Simulation summary

| Crystal | Case | Theory | Remark | Energy difference from the polar Pca2_1 phase, E − E(Pca2_1) [meV per formula unit] |
|---|---|---|---|---|
| Sc-Ta co-doped m-HfO2 (P21/c), 12.5 cat% Sc and 12.5 cat% Ta | stress-free, one quasi-random Hf24Sc4Ta4O64 cell | r2SCAN+rVV10 | not checked against measurements | -44.6 |